- BuNH2 adsorbed on amorphous SiO2 with 4.1 OH per nm², coverage 0.69 per nm², intact: rev-vdW-DF2//r2SCAN+rVV10 (remark: the same calculation in r2SCAN+rVV10 missed its lab check; one small patch, and a learned potential made the glass; the surface is metastable, as it has a lower form) adsorption energy (negative if bound) -1.28 eV
- H-substituted R3m InGaZnO4 (O-site fraction 1.56%, dopant density 7.7×10²⁰ cm⁻³), crystal with Ga and Zn in separate layers, periodic array of neutral dopants, site beside 1 Ga and 3 Zn, at the undoped r2SCAN lattice, no spin-orbit coupling: LAK on r2SCAN geometries (remark: the same calculation in HSE06 missed its lab check; the Fermi level is uncertain) Fermi level above the valence band edge 2.989 eV, rise of the absorption edge 1.019 eV
- gaseous MoCl3: ωB97M(2)//PBE0-D3(BJ) energy of the broken-symmetry doublet relative to the quartet 66.1 kJ/mol
- B4 zinc oxide, Ga–vacancy defect pair (Ga(Zn)–V(Zn)), charge 0, spin 1/2, about C1 symmetry, nucleus: Zn with 4 O at 1.97 to 1.98 Å, 3.55 Å from the atom with the most spin: hybrid DFT (HSE06) (remark: the isotropic part lacks core polarization) isotropic ⁶⁷Zn hyperfine coupling a -1.78 MHz, axial ⁶⁷Zn hyperfine coupling b (A∥ = a + 2b) -0.10 MHz
- acid hydrolysis of the Si–O bond in the SiO2 cluster model Si(OSiH3)3-OSiH3 by aqueous H3O⁺, 3 further explicit waters, etchant at 1 mol/L, associative path: PBE0-D3(BJ)/SMD//B3LYP-D4 (remark: this method missed its lab check; probably too high, as the hydronium must stay beside the bond) Gibbs energy of the reactant complex relative to the separated reactants (25 °C) 38.6 kJ/mol, Gibbs energy of the first intermediate relative to the separated reactants (adduct, 25 °C) 96.7 kJ/mol, Gibbs energy of the second transition state relative to the separated reactants (H transfer, 25 °C) 95.5 kJ/mol, Gibbs energy of the second intermediate relative to the separated reactants (adduct, 25 °C) 87.6 kJ/mol, Gibbs energy of the third transition state relative to the separated reactants (Si-O breaks, 25 °C) 89.6 kJ/mol, Gibbs energy of the product complex relative to the separated reactants (25 °C) 50.6 kJ/mol
- o-hafnium oxide (#29), F–N defect pair (F(O)–N(O)), charge +2, at a 3-fold site of O, C1 symmetry, local vibrational mode: the only one: HSE06 at r2SCAN's lattice (remark: its lab check passed, but had no case like this; may lie within the host's longitudinal optical band) harmonic wavenumber 845 cm-1
- gaseous SnHF⁻, doublet, anion of: fluorohydridotin: ωB97X-D3(BJ) harmonic wavenumber (mode 1 of 3 in ascending order) 459 cm-1, harmonic wavenumber (mode 2 of 3 in ascending order) 580 cm-1, harmonic wavenumber (mode 3 of 3 in ascending order) 1563 cm-1
- the reaction Al(CH3CH(CH2)CH3)2(Cp)* → Al(CH3CH(CH2)CH3)2* + (Cp)* on Al-terminated γ-TiAl(110): RPBE//rev-vdW-DF2 (remark: no saddle was found on the path; the top lies below the separated reactants or products) energy of the proposed path's top relative to the gas-phase reactant 0.82 eV